DFT results

Q: What does r2SCAN meta-GGA give for Sc2NiGa in Fm-3m, #225?
A: The maximum atomic magnetic moment μ_max is 0.52 Bohr magnetons, the spontaneous magnetization is 0.00 T, the magnitude of the spin polarisation P at the Fermi energy is 0.00 % and the energetic preference for ferromagnetism over the lowest-lying alternative ordering is -11 meV per magnetic atom.

Task: estimate the r2SCAN meta-GGA result for the (101) facet of Mn2FeRh4Sb in I4/mmm, #139.
Answer: specific surface energy 1.60 J m⁻²

Task: estimate the G0W0 from r2SCAN result for K2NaYF6 in P21/c, #14.
Answer: computed G0W0 band gap 11.60 eV

Q: What does HSEsol give for Cs2Li2SeS in Pmma?
A: The computed direct band gap is 3.27 eV, the computed band gap including spin-orbit coupling is 3.19 eV, the mass per unit volume is 4.07 g/cm³ and the formation energy with respect to competing phases is 15 meV atom⁻¹.